r²SCAN gives Cr2Ti2C3 (C2/m) a largest site-resolved magnetic moment of 1.11 μ_B, a net magnetization of 0.00 T, a magnitude of the spin polarisation of the Fermi-level density of states of 0.00 % and an energetic preference for ferromagnetism over the lowest-lying alternative ordering of -30 meV per magnetic atom.

linear response in r2SCAN predicts that Ga5ZnTi4 (P4/m) has a λ_ep of 0.30.

HSE gives Ca3MgSe4 (Cmmm) a theoretical smallest direct band-gap energy E_g,dir of 3.11 eV.

r²SCAN gives Zr4YN4 (I4/m) a ρ_calc of 6.71 g/cm^3, an E_hull (compound itself excluded from the hull) of 37 meV/atom, a cohesive energy of the solid of 6.85 eV/atom and a DOS at E_F of 0.33 per eV per atom.

r2SCAN+rVV10, for the best-conducting or the mean polarisation predicts that In3Se4 (P-43m) has a lowest plasmon energy ħω_p (highest-conductivity or averaged polarization) of 1.22 eV.

r2SCAN, from the elastic constants predicts that ZnMg2Te3 (Cc) has a longitudinal elastic wave velocity of the polycrystalline aggregate of 3.82 km/s, a transverse elastic wave velocity v_t of the polycrystalline material of 1.95 km/s and a Θ_D (elastic) of 203 K.

r2SCAN, from the Fermi surface predicts that CsCu4Se3 (P4/mmm) has an average plasma frequency ω_p of 2.10 eV.

PBE0 gives TiMgF6 (Fm-3m) a magnetization M of 0.0 Bohr magnetons per atom.

r²SCAN predicts that Cu4Nb5Si4 (I4/m) has a ρ_calc of 7.42 g/cm^3, an E_hull (compound itself excluded from the hull) of -13 meV/atom, a cohesive energy of the solid of 5.65 eV/atom and a DOS at E_F of 0.28 per eV per atom.

r2SCAN+rVV10 predicts that WLu6O12 (R-3) has a lowest zone-centre optical mode frequency of 83 cm^-1 and a wavenumber of the highest vibrational mode at the Brillouin zone center with TO–LO splitting of 808 cm^-1.

r²SCAN predicts that BiLaO4 (C2/c) has a shear modulus G of 53 GPa and an elastic modulus (E) of 138 GPa.

r²SCAN predicts that NbInSr2O6 (010) (P21/c) has a γ_surf of 1.3 J m-2.

r²SCAN gives Sc5Si2Se2 (Cmce) an inverse absorption coefficient α⁻¹ at 30.4 nm from time-dependent density functional theory of 9.3 nm, an inverse absorption coefficient α⁻¹ at 58.4 nm from time-dependent density functional theory of 45.6 nm, a reflectivity at 30.4 nm (TDDFT) of 2.13 %, a reflectivity at 58.4 nm (TDDFT) of 3.9 % and an optical penetration depth at 30.4 nm divided by that at 58.4 nm of 0.204.

r2SCAN+rVV10 gives Rb4OCl2 (I-42d) a formation enthalpy of -1.8 eV/atom.

r²SCAN gives α-WB (I41/amd) an rms Fermi velocity of 7.06 10⁵ m/s, a Drude plasma frequency for E ∥ a of 6.31 eV, a plasma energy along the b direction of 6.31 eV and a c-axis plasma frequency of 4.98 eV.

r²SCAN gives MgAlO4B (Ccc2) a magnetization M of 0.0 Bohr magnetons per atom.

r²SCAN predicts that V3H4 (Fd-3m) has an incompressibility of 145 GPa.

r²SCAN gives TaInBi2O7 (Imma) a magnetization M of 0.0 Bohr magnetons per atom.

r²SCAN predicts that ordered LaSe1.75S0.25 (P1) has a shear modulus G of 36 GPa and an elastic modulus (E) of 92 GPa.

r2SCAN+rVV10 gives Ga3Se (R-3m) an average volume per atom of 20 Å3/atom.

r²SCAN predicts that In6PdBa (P4/mmm) has an incompressibility of 53 GPa.

GGA-PBEsol gives Ga4RhNi3 (P4/mmm) a ρ_calc of 9.44 g/cm^3, an E_hull (compound itself excluded from the hull) of 39 meV/atom and a DOS at E_F of 0.38 per eV per atom.

r²SCAN predicts that ZnAg2SiTeS3 (Cm) has a largest eigenvalue of κ_lat (r2SCAN, phonon BTE, T = 300 K) of 1.10 W/(m K).

DD-RSH-CAM with spin-orbit coupling predicts that Hf2Y2O5Se2 (I4/mmm) has a theoretical smallest vertical gap relative to the band gap E_g, both from DD-RSH-CAM of 0.00 eV.

Boltzmann equation in r2SCAN predicts that stannite ZnCu2SiTe4 has a κ_ph anisotropy ratio (max/min, 300 K, r2SCAN-BTE) of 1.27, a smallest principal value of the lattice thermal conductivity tensor at 300 K from the Boltzmann transport equation with r²SCAN of 7.32 W/(m K), an average frequency-normalised phonon broadening at 300 K at the r2SCAN level of 1.0 % and an isotropic average of the lattice thermal conductivity tensor at 300 K (Boltzmann transport, r2SCAN meta-GGA) of 8.63 W/(m K).

HSE06, of the electrons alone, at long wavelengths predicts that MgNb2O6 (Pnma) has a Δn of 0.236 and a n of 2.168.

r²SCAN gives NiCe (Cmcm) a shear modulus G of 14 GPa and an elastic modulus (E) of 40 GPa.

r²SCAN predicts that RbNa2NbO4 (P21/m) has a ρ_calc of 3.51 g/cm^3, an E_hull (compound itself excluded from the hull) of 77 meV/atom and a cohesive energy of the solid of 4.92 eV/atom.

r²SCAN gives GaLuO3 (P63cm) a theoretical energy gap of 3.3 eV.

r²SCAN gives CrHgTeO6 (11-2) (C2/c) a γ_surf of 0.5 J m-2.

HSE gives HfSnO4 (Cmmm) a formation enthalpy of -2.6 eV/atom.

r²SCAN gives Al2Mg3Se6 (R3) an ε_elec from r2SCAN of 4.65.